| Compound | Symmetry | Theory | D(E$_{F}$) [per eV per atom] |
|---|---|---|---|
| AgRh$_{2}$Zr | P4/mmm, #123 | DFT (r2SCAN) | 0.78 |
| In$_{2}$MgZr | Cmmm, #65 | DFT (r2SCAN) | 0.37 |